r2SCAN+rVV10 predicts that silicon (100) surface, initially bare with p(2×2) buckled dimers, with 1.7 × 10¹⁴ H atoms/cm² adsorbed (1.18 nm^2 surface supercell) (remark: from a provisional projection) has an ICOHP_avg,before of retained Si–Si back bonds for surface Si that ends up bonded to 1 added H of -5.59 eV and a mean ICOHP of remaining silicon–silicon back bonds after the modification at surface Si attached to 1 added H of -5.32 eV.